{"compound": "antipolar o-ZrO2 (100) film (Pbca, freestanding, 6 cation layers thick)", "system": "indexed using lattice parameters 10.1, 5.3 and 5.1 Å, applied biaxial strain of -3%, nothing adsorbed", "method": "r²SCAN on r²SCAN+rVV10 geometries", "remark": "not checked against measurements", "surface energy (mean of both faces, relative to the equally strained crystal) [J/m²]": 1.9, "energy difference ΔE relative to the undeformed monoclinic (P21/c) bulk crystal [meV per cation]": 627.7, "ΔE_bulk of the parent crystal at the same strain vs. the strain-free m-phase (P21/c) [meV per cation]": 131.3, "unsigned vacuum potential jump ΔV_vac between opposite faces [eV]": 0.01}
{"compound": "unsupported (101) nanosheet comprising 5 cationic layers of t-Hf0.5Zr0.5O2 (P42/nmc)", "system": "cations ordered in alternating Hf and Zr planes, 5 H2O added to each face of the 45 Å² surface cell, Miller indices for a 3.6 × 3.6 × 5.2 Å cell", "method": "r²SCAN on r²SCAN+rVV10 geometries", "remark": "the same calculation in r2SCAN+rVV10 missed its lab check", "surface energy (mean of both faces, relative to the crystal and free H2O at 0 K) [J/m²]": -0.6, "mean H2O uptake energy per molecule, relative to the adsorbate-free film (negative if downhill) [eV]": -1.034}
{"compound": "freestanding (111)-oriented film of cubic HfO2 (P-43m, 5 cation layers thick)", "system": "clean slab with symmetry constraints", "method": "PBEsol on r²SCAN+rVV10 geometries", "remark": "not checked against measurements; keeps its phase only while its symmetry is held", "surface energy (mean of both faces) [J/m²]": 1.2, "ΔE_tot w.r.t. the bulk P21/c phase [meV per cation]": 481.8, "unsigned vacuum potential jump ΔV_vac between opposite faces [eV]": 0.05}